First-principles data

D1a WNi₄, Mo-on-W substitution, 25% Mo | BEEF-vdW | DOS within ~0.4 eV of EF 1.002 states/eV per atom
Sc₂BiSe (R3̄m, no. 166), Ti-on-Sc substitution, 1 in 14 | r²SCAN | DOS within ~0.4 eV of EF 0.491 states/eV per atom
Sc4CuC2Sb (P-6m2), Pb substituting for Sb, 1 in 4 | mBEEF (remark: doubtful: the cells may differ in a second way, such as a distortion that only some of them made, so their differences needn't come from the stated change) | DOS within ~0.4 eV of EF 0.474 states/eV per atom
Sc2NiZn3 (R-3m), neutral Sc-on-Ni antisite, 24-atom cell | r²SCAN | DOS within ~0.4 eV of EF 0.705 states/eV per atom
Cu₄Al₃ (R3, no. 146) | r²SCAN | DOS within ~0.4 eV of EF 0.257 states/eV per atom
Zr₂MoRh (P4/mmm, no. 123) | HISS | DOS within ~0.4 eV of EF 0.618 states/eV per atom
Au₃Zn₁₃ (Amm2, no. 38), neutral Au-on-Zn antisite (site 4 of 7), 32-atom cell | r²SCAN (remark: doubtful) | DOS within ~0.4 eV of EF 0.248 states/eV per atom
SrPd₂SnAs (Cmme, no. 67) | r2SCAN-L | DOS within ~0.4 eV of EF 0.493 states/eV per atom
HfPd₂Ag (P4/mmm, no. 123) | GGA-PBEsol | DOS within ~0.4 eV of EF 0.345 states/eV per atom
AgCu₂SbSe₄ (I4̄2m, no. 121), Au-on-Ag substitution, 1 in 4 | HSE | DOS within ~0.4 eV of EF 0.039 states/eV per atom
Hf₂InN (R3̄m, no. 166), O-on-N substitution, 1 in 7 | WC | DOS within ~0.4 eV of EF 0.381 states/eV per atom
TaZn₃ (P4/mmm, no. 123) | r²SCAN | DOS within ~0.4 eV of EF 0.235 states/eV per atom
Au2Sb (P63/mmc), Ga substituting for Sb, 1 in 8 | HSE | DOS within ~0.4 eV of EF 0.317 states/eV per atom
WCo₄Rh₄ (Cm, no. 8) | GGA-PBEsol | DOS within ~0.4 eV of EF 1.306 states/eV per atom | spin polarization near the Fermi level -25.16 % | highest spin magnetic moment among all atomic sites 1.365 Bohr magnetons
Sn2TiS4Te2 (C2/m) | r2SCAN+D3(BJ) | DOS within ~0.4 eV of EF 0.194 states/eV per atom | Hill-averaged shear modulus GH 17.22 GPa | VRH Young's modulus 42.35 GPa | Poisson's ratio (Voigt–Reuss–Hill average) 0.230
Na₂CoSe₂ (Ibam, no. 72), neutral Se-on-Co antisite, 30-atom cell | r²SCAN (remark: not the ground state) | DOS within ~0.4 eV of EF 0.333 states/eV per atom | spin polarization near the Fermi level -15.71 % | cell spin magnetic moment 15.39 Bohr magnetons | highest spin magnetic moment among all atomic sites 2.359 Bohr magnetons
Cs₂Cd₂AsBi (P4mm, no. 99) | HSEsol | DOS within ~0.4 eV of EF 0.061 states/eV per atom
BaGeOsO₆ (P312, no. 149), neutral interstitial Ge, 27-atom cell | GGA-PBEsol | DOS within ~0.4 eV of EF 0.495 states/eV per atom
TiW2MoAl12 (Pmm2) | GGA-PBEsol | DOS within ~0.4 eV of EF 0.420 states/eV per atom
Hf₂Zr₂C₃ (P1̄, no. 2), B-on-C substitution (next to 3 Hf and 3 Zr), 1 in 12 | HSE | DOS within ~0.4 eV of EF 0.260 states/eV per atom
CaHf₄S₈ (R3̄m, no. 166), Nb-on-Hf substitution (site 1 of 2), 1 in 8 | OFR2 | DOS within ~0.4 eV of EF 0.314 states/eV per atom
Sc₄BiAs₂ (P2₁/m, no. 11), Sn-on-Bi substitution, 1 in 4 | HSE | DOS within ~0.4 eV of EF 0.430 states/eV per atom
Sc₂IrNi₃ (R3̄m, no. 166), neutral Sc-site vacancy, 24-atom cell | DFT-LDA | DOS within ~0.4 eV of EF 0.880 states/eV per atom
VCrPt2 (P4/mmm) | GGA-PBEsol (remark: doubtful) | DOS within ~0.4 eV of EF 0.818 states/eV per atom | spin polarization near the Fermi level -11.06 % | highest spin magnetic moment among all atomic sites 1.912 Bohr magnetons | energy relative to the composition-weighted average of VPt and CrPt in their P4/mmm forms -60.77 meV per atom